We ran GGA-PBEsol on the Σ39 (111) twist grain boundary in diamond-cubic Si (remark: from thin grains and few k-points, so it can be tenths of an eV off) and found that its calculated band gap Eg is 0.73 eV.
When aluminum nitride (AlN) (P6_3mc, No. 186) (wurtzite-type, sheared along [-12-10] on (10-10) with the remaining stresses relaxed to zero) is calculated with HSE06 on r²SCAN geometries (remark: on a coarse k-mesh that may miss the band edges), the Eg at the highest stress reached with r2SCAN is 4.89 eV.
We ran HSE06 on r²SCAN geometries on hafnium oxide (HfO2) (P2_1/c, No. 14) (laterally constrained uniaxial deformation normal to (001), baddeleyite structure, a < b < c, monoclinic angle β = 100°) (remark: on a coarse k-mesh that may miss the band edges) and found that its Eg at the highest stress reached with r2SCAN is 5.97 eV.
We ran r²SCAN on gallium arsenide (GaAs) (F-43m, No. 216) (under uniaxial tension along [110], all other stress components relaxed) (remark: on a k-mesh that may miss the band edges) and found that its calculated band gap at 27.5% tensile strain is 0.00 eV, its calculated band gap at 30% tensile strain is 0.00 eV and its calculated band gap at 32.5% tensile strain is 0.00 eV.
When alumina (Al2O3) (R-3c, No. 167) (corundum-type, [10-1-1] tensile loading, remaining stresses kept at zero) is calculated with HSE06 on r²SCAN geometries (remark: on a coarse k-mesh that may miss the band edges), the Eg at the highest stress reached with r2SCAN is 7.14 eV.
When decohesion between adjacent (11-20) planes in gallium nitride (GaN) (P6_3mc, No. 186) (wurtzite, cleaved across the 1.59 Å interlayer spacing, mixed Ga/N termination on both faces) is calculated with r²SCAN (remark: on a k-mesh that may miss the band edges), the calculated bandgap at a rigid opening displacement of 0.15 Å is 2.24 eV, the calculated bandgap at a rigid opening displacement of 0.3 Å is 2.16 eV, the calculated bandgap at a rigid opening displacement of 0.45 Å is 2.08 eV, the calculated bandgap at a rigid opening displacement of 0.49 Å is 2.06 eV, the calculated bandgap at a rigid opening displacement of 0.6 Å is 1.99 eV and the calculated bandgap at a rigid opening displacement of 0.8 Å is 1.86 eV.